HSE run on MgZnAs4 [F222, #22] finished: calculated bandgap = 1.7 eV